DFT results

transition-state theory on rev-vdW-DF2//r²SCAN+rVV10 (no better than guessing on published processes) predicts that the initial uptake of MoCl5 after the inhibitor trimethoxy(phenyl)silane (100 Pa; a layer with a one-molecule gap in each cell wherever it stays) on bare TiN(100) versus amorphous SiO2 with 4.1 OH per nm² (precursor pressure of 10 Pa) (remark: this method missed its lab check on sticking probabilities; first steps on ideal surfaces, not a film's selectivity; one patch of a glass that a learned potential made; the slab has a lower form; this approach missed its lab check on selectivity) has a log10 of the uptake rate on TiN(100) over that on SiO2 at 250 °C of 2.0, a log10 of the uptake rate on TiN(100) over that on SiO2 at 400 °C of 2.5 and a log10 of the uptake rate on TiN(100) over that on SiO2 at 550 °C of 2.8.